According to HLE17, SnHgAg$_{2}$S$_{2}$Se$_{2}$ [C2, no. 5] has a theoretical band gap of 0.5 eV. At the GW (G₀W₀@PBEsol) level, InGaBP3 [P3m1] (-1% uniaxial strain along [0001]) shows a theoretical band gap of 0.7 eV.